Computed values

1. Ga₂Si₂O₇ (0 1 0) surface [#14], film thickness 9.4 Å: DFT-PBEsol theoretical energy gap 2.63 eV
2. ZrNbN₂ [#186]: r2SCAN+SOC enthalpy of formation -1.45 eV/atom
3. PbSnSSe (0 1 0) surface [#8], film thickness 10.6 Å: DFT-HSE06 surface energy per unit area 0.34 J/m2
4. Hf₄NiSi [#97], neutral Si vacancy, 24-atom simulation cell: DFT-r2SCAN average outward displacement of the defect's nearest neighbors -0.019 Å, largest displacement of a host atom 0.156 Å
5. Hf₃RhCo₂ [#123]: r2SCAN+rVV10 density of states N(E) averaged over approximately E_F ± 0.4 eV 0.555 states/eV per atom, spin polarisation of the electronic states near the Fermi level 44.25 %, maximum atom-resolved spin moment 1.506 μB
6. beta-WB [Cmcm], C substituting for B, 1 in 14: DFT-HSE06 density of states N(E) averaged over approximately E_F ± 0.4 eV 0.311 states/eV per atom
7. TiCu6Al6 [C2/m], neutral C interstitial, 26-atom cell, from the pure elements: PET-OMat-S (machine-learned potential) E_form 1.64 eV
8. MgNiSn2 [Cmmm]: MACE-MPA-0 (machine-learned potential) bulk modulus B_0 59 GPa
9. Al₂Cu, slab cut parallel to the (010) plane, approximately 8 Å thick, {110} in cubic notation, with cobalt replacing the outermost copper: rev-vdW-DF2 (remark: doubtful) density of states N(E) averaged over approximately E_F ± 0.2 eV 0.451 states/eV per atom
10. Pb₆STe₅ [#12]: DFT-PBEsol enthalpy of formation -0.38 eV/atom
11. CdInPS (112̄0) surface [#160], film thickness 8.3 Å: HSE03 ionization potential 5.99 eV
12. Rb₄MnBr₆ [#167], neutral interstitial O, 44-atom simulation cell: DFT-PBEsol total spin moment per cell 20 μB, maximum atom-resolved spin moment 4.495 μB
13. BaPt₂Zn₄ [#136]: DFT-r2SCAN density of states N(E) averaged over approximately E_F ± 0.4 eV 0.273 states/eV per atom
14. KNbO₃ (101̄1) surface [#148], film thickness 9.1 Å: AM05 ionization potential 5.51 eV
15. LiSn3BiTe5 [R3m]: HSEsol theoretical lowest direct bandgap 0.510 eV
16. ZrNiSi [#139]: rMS-RPBEl enthalpy of formation -0.85 eV/atom
17. Ta3TiSi4 [Cmc21]: v2-sregTM theoretical energy gap 0.00 eV
18. Ga₃Al₃NAs₅ [#6], neutral Al-on-As antisite defect (site 1 of 5), 24 atoms per supercell, pure elements as reference: r2SCAN+SOC (remark: doubtful: it includes the strain energy of another functional's geometry) E_form 3.42 eV
19. MgPdAu₆ [#69]: DFT-r2SCAN (remark: doubtful: the k-mesh, or the interpolation on it, may be too coarse) length of lattice vector a 5.656 Å, lattice constant b 5.662 Å, c lattice constant 17.05 Å, ⟨d_NN⟩ 2.829 Å
20. ZnSiO₃ [#72]: DFT-PBEsol enthalpy of formation -2.30 eV/atom; vs observed: ZnSiO3 (orthorhombic, Pbca): formation enthalpy -1232 kJ/mol
21. SrSnO3 [P21/m], neutral H interstitial, 30-atom cell: DFT-PBEsol (remark: doubtful: the moment doesn't fit the electron count, so bands are partly filled on this k-mesh) total spin moment per cell 0.889 μB, maximum atom-resolved spin moment 0.152 μB
22. Ti₃Pd₂ [#123]: DFT-PBEsol V/N 15.3 A^3/atom
23. Zr₂IrZn (0 0 1) surface [#11], film thickness 12.2 Å: DFT-r2SCAN surface energy per unit area 2.11 J/m2
24. V₄Co₅Sb₅ [#82], vanadium-site Mo, 1 of 8 replaced: DFT-PBEsol theoretical width of the largest electronic gap close to E_F 0.629 eV, theoretical electronic gap between occupied and empty levels 0.000 eV